DFT results

Crystal, Space group, Case, Functional, Remark, Result
pseudomorphic Ni overlayer on bare θ-TaN(0001)-Ta, -, -, PBEsol, the same calculation in r2SCAN+rVV10 missed its lab check on wetting, "formation energy per atom of monolayer 1 relative to the unstrained bulk metal (negative = wetting) -0.47 eV; formation energy per atom of monolayer 2 relative to the unstrained bulk metal 0.78 eV; formation energy per atom of monolayer 3 relative to the unstrained bulk metal 0.49 eV; change in surface energy on adding the first monolayer, relative to the bulk metal -1.01 J/m2; per-atom atomization energy of the first adsorbed monolayer, to free atoms and the bare substrate 5.93 eV"
amorphous GaZnO_x (Ga/Zn = 5/1), -, "Ga atom (bonded to 4 O; 3.63 Å from the defect) at interstitial H (charge +1; as a hydroxyl; nearest metals Ga at 2.5 Å, Zn at 2.6 Å, Ga at 2.8 Å, Ga at 3.4 Å and Zn at 3.5 Å)", r2SCAN, such values missed their lab check; a learned potential made the glass; includes a lasting rearrangement of the glass, ⁷¹Ga quadrupolar coupling constant C_Q 28.4 MHz; quadrupolar asymmetry 0.57
gas-phase reaction VF4 → VF3 + F, -, -, a collision-limit estimate on CCSD(T)//PBE0-D3(BJ), not checked against measurements; the program warned about an electronic state, log10 of the upper-bound first-order rate constant (s⁻¹) in the high-pressure limit at 200 °C -34.8; log10 of the upper-bound first-order rate constant (s⁻¹) in the high-pressure limit at 300 °C -25.7; log10 of the upper-bound first-order rate constant (s⁻¹) in the high-pressure limit at 400 °C -19.3
a regular Hf-O bond near the interface of amorphous HfO2 on amorphous InGaZn4O7, -, "0.9 Å into the amorphous HfO2 from interface 1, total charge 0, reaction: Hf-O + H2 → Hf-H + H-O", RPBE, one path at one site in one model; not checked against measurements, "Ea,rev 0.80 eV"
Ru(cyclo[CCHCHCHCH])Cp adsorbed on Ru(10-15), -, -, optB88-vdW//rev-vdW-DF2, the same calculation in rev-vdW-DF2 missed its lab check, formation energy E_f with respect to solid ruthenium and gaseous CH4 and H2 8.17 eV
"amorphous Si2N2O with 1.7 × 10¹⁴ NH2/cm², 3.4 × 10¹⁴ OH/cm² and 3.4 × 10¹⁴ NH/cm²", -, "etch step (*NH)2(*O)SiF + HF(g) + H2O(g) → (*NH)2SiF2 + *OH + H2O(g) (HF breaking the Si-O back bond, with H2O as the proton's relay), before its 1.64 Å bond breaks, the reacting Si has bonded neighbors F at 1.59 Å, O at 1.64 Å and N at 1.69 and 1.71 Å, simulation cell area 1.18 nm²", RPBE//r2SCAN+rVV10, "r2SCAN+rVV10 missed its lab check on barriers; a lower path may exist; its edge-sharing tetrahedra may be unusually reactive; one patch of a glass that a learned potential made; one site of one small amorphous model; the surface is metastable, as it has a lower form", energy barrier from the adsorbed reactants to the transition state 2.20 eV; E(TS) − E(separated reactants) 1.79 eV; E(TS) − E(adsorbed products) 2.39 eV
reaction 2 Ni(dmap)2(g) + SiH3N(CH3)2(g) → Ni2Si(s) + 4 CH3N(CH3)CH2C(CH3)O(g) + CH3NCH2(g) + 4 H2(g), -, dmap: 1-dimethylamino-2-propoxide, rev-vdW-DF2, "this method missed its lab check, putting depositions too far uphill", "electronic energy change of the reaction, ΔE 1.71 eV; reaction free energy at 200 °C with each gas at 1 bar -4.15 eV; reaction free energy at 300 °C with each gas at 1 bar -5.18 eV; reaction free energy at 400 °C with each gas at 1 bar -6.22 eV"
CaAl4, I4/mmm, "randomly placed Ca vacancies, mean over directions with stationary atoms, defect-to-lattice-site ratio 6.0:100, or 30% of the calcium positions", LDA + Kubo-Greenwood on PBEsol geometries, "not checked against measurements; the extrapolation to zero broadening is over 20% unsure; may be somewhat high, as the method gives the perfect crystal a resistivity too; a cell changed shape, which a film might not allow", electrical resistivity in the T → 0 limit 17.7 uOhm cm; ρ_res/c (c = defect concentration) 2.9 μΩ cm per % of sites